Calculated properties

DFT (r2SCAN) gives an ordered alloy with Bi substituting for 1 of 8 As atoms in gallium arsenide [F-43m, #216] (neutral Ga8As7Bi cell of symmetry F-43m, in shear on (111) along [11-2], other stresses relaxed) a distance between the Ga-Bi neighbours that the load stretches most (at 38.5% shear strain) of 2.811 Å.